Calculated properties

| Crystal | Space group | Case | Method | Remark | Result |
|---|---|---|---|---|---|
| cubic InAl3P4 | P-43m | Au_Al, ordered phase of the alloy | DD-RSH-CAM | - | lowest thermodynamically stable charge state -2 e |
| amorphous InZnO_x (In/Zn = 1/2) | - | O atom (bonded to 1 In and 3 Zn at 1.91 to 2.26 Å), pristine, quenched model 5 | DFT-r2SCAN | such values missed their lab check; a learned potential made the glass | electric quadrupole coupling constant C_Q of the O-17 nucleus -1.51 MHz; quadrupole asymmetry parameter η 0.02 |
| amorphous Si2N2O with 1.7 NH2, 3.4 OH and 3.4 NH per nm² | - | surface N atom (bonded to 2 H and Si, and to Hf of the adsorbate; donating an H bond to O; 0.5 Å below the adsorbate-free surface's top heavy atom; one of 2 alike) beside intact adsorbed HfF4, coverage 0.85 per nm² | r2SCAN on r2SCAN+rVV10 geometries | one small patch, and a learned potential made the glass; the surface is metastable, as it has a lower form | ground-state partial charge on N from Bader analysis -1.68 e; final-state partial charge on N from Bader analysis, including the charge of the core hole -1.47 e |
| F diffusion along the coincidence interface of Cu(111) with Si-terminated 3C-SiC(111) | - | periodic interface cell with 13:9 surface cells, 13.9° between the lattices, SiC strain -1.4% × -1.4% | DFT-r2SCAN | this method missed its lab check; an idealized interface | Arrhenius activation energy for diffusion along [-101], including any point-defect formation term 2.65 eV; Arrhenius activation energy for diffusion along [1-21], including any point-defect formation term 2.65 eV; minimum activation energy over directions, referenced to bulk diffusion 1.55 eV; activation enthalpy of s·δ·Dgb relative to volume diffusion, lowest-energy direction -0.85 eV |
| Hf-O bond breaking by H2O2(aq), without O-O scission, in HfO2 modeled as a Hf(OH)F2-OHf(OH)3 cluster | - | with 3 extra explicit water molecules and 1 M etchant, route where the new group first attaches to the metal | r2SCAN-D4/SMD//B3LYP-D4 | this method missed its lab check; includes the metal's uptake of water; the metal may hold too few waters; forms with a further bridge, which can be much lower, were left out | G_rel of the reactant complex (RC) at 25 °C, with the infinitely separated reactants set to zero -95.2 kJ/mol; ΔG of TS1 for Hf-O bond formation at 25 °C with respect to the separate reactants -76.9 kJ/mol; Gibbs energy change at 25 °C from the separated reactants to the first intermediate (bond uncleaved, metal bearing a new group other than water) -110.0 kJ/mol; Gibbs energy of the 2nd intermediate with respect to the infinitely separated reactants at 25 °C (bond retained, new group other than water coordinated to the metal) -136.9 kJ/mol; TS3 free energy vs. free reactants (Hf-O bond rupture, 25 °C) -76.7 kJ/mol; G(product complex) − G(separated reactants) at 25 °C -100.7 kJ/mol |
| orthorhombic MgZnO2 | Pmc21 | P_i, ordered phase of the alloy | DFT-HSE06 | a lower state may be missing; the host's gap may be too narrow; this method missed its lab check | (3+/1+) thermodynamic transition level above the valence band edge 2.54 eV; (3+/1+) thermodynamic transition level below the conduction band edge 1.33 eV; (1+/0) thermodynamic transition level above the valence band edge 2.80 eV; (1+/0) thermodynamic transition level below the conduction band edge 1.06 eV |
| the product complex of the gas-phase abstraction Pt(MeCp)(CH3)3 + O → Pt(MeCp)(CH2)(CH3)2 + OH | - | triplet | ωB97M-V//ωB97X-D3(BJ) | not checked against measurements | ΔH(298 K) relative to separated reactants -39.1 kJ/mol |
| CH3CH(CH2)CH3 adsorbed on η2-CuAl(001) terminated by Al and Cu (axes b < c < a) | - | - | rev-vdW-DF2 | - | adsorbate net charge from Bader charge analysis -0.75 e; ΔΦ_ads at an area of 1.23 nm² per adsorbate -0.04 eV; wavenumber of the stiffest harmonic adsorbate mode 2994 cm⁻¹ |
| the reaction IrO* → Ir* + O* on Ir(100) | - | - | RPBE//rev-vdW-DF2 | this method puts whole depositions too far uphill | reaction energy with each species adsorbed separately 1.16 eV |
| HfO2 | Pca21 | Co on Hf's site | DFT-r2SCAN | this charge state isn't settled | Bader charge of the Co atom in charge state -3 0.87 e; Bader charge of the Co atom in charge state -5 0.08 e |
| MgF2 (110) | - | ligand transfer F* + Ga(CH3)3 → CH3* + GaF(CH3)2, which hands CH3 to a top Mg atom (originally bonded to 5 F), simulation cell with a 1.58 nm² cross-section parallel to the surface | r2SCAN+rVV10 | not checked against measurements; the ligand ends on another atom | reaction energy from the separated reactants to the separated products 1.65 eV |
| Si-site vacancy close to the SiO2/Si0.5Ge0.5(001) interface with relaxed Si0.5Ge0.5 | - | 1.8 Å into the Si0.5Ge0.5 from interface 2, at a site bonded to 1 Ge + 1 O + 2 Si | TASK | one site in one model; not converged with the cell's size; the same calculation in HSE06 missed its lab check | 0/-1 trap level above the Si0.5Ge0.5 valence band edge 0.10 eV; -1/-2 trap level above the Si0.5Ge0.5 valence band edge 0.65 eV |
| non-crystalline In–Ga–Zn oxide with [In]:[Ga]:[Zn] = 1:2:1 | - | Ga atom (bonded to 4 O; 2.88 Å from the defect) at an O vacancy holding one H (charge +1; as H on metal; the missing O was bonded to 2 Ga and 1 Zn; nearest metals Ga at 1.7 Å, Zn at 2.2 Å, Ga at 2.9 Å, Ga at 3.0 Å and Zn at 3.3 Å) | DFT-r2SCAN | such values missed their lab check; a learned potential made the glass; includes a lasting rearrangement of the glass | gallium-71 quadrupolar coupling C_Q -15.8 MHz; quadrupole asymmetry parameter η 0.58 |
| Ga2O3 in the amorphous state | - | O atom (bonded to 3 Ga; 3.82 Å from the defect) at an O vacancy (charge 0; the missing O was bonded to 4 Ga; nearest metals Ga at 1.2 Å, Ga at 1.7 Å, Ga at 2.2 Å, Ga at 2.5 Å and Ga at 3.5 Å) | DFT-r2SCAN | such values missed their lab check; a learned potential made the glass | electric quadrupole coupling constant C_Q of the O-17 nucleus 4.86 MHz; quadrupole asymmetry parameter η 0.53 |
| reaction Co(tmeda)Cl2* + Si* → Co(tmeda)Cl* + SiCl* on Si-terminated CoSi2(111) | - | tmeda: tetramethylethylenediamine | harmonic transition-state theory on optB88-vdW//rev-vdW-DF2 | the same calculation in rev-vdW-DF2 missed its lab check on barriers; the barrier may be too low, as DFT didn't follow the whole path | lg(k_rev/s⁻¹) at 300 °C, site-normalised, unit coverages 7.2 |
| rutile TiO2 | P42/mnm | Au_Ti, net moment 1 μB in the 0 state and 0 μB in the -1 state, metastable atomic configuration in the 0 and -1 states | r2SCAN + one-dimensional multiphonon theory with HSE06 coupling | one charge is never the lowest (negative U); depends on the cell's size; a lower state was found; depends on where the coupling is taken; such values missed their lab check badly, and real capture can be far faster | electron-capture cross section of the 0 charge state at 300 K, direct multiphonon process 1.7e-16 cm² |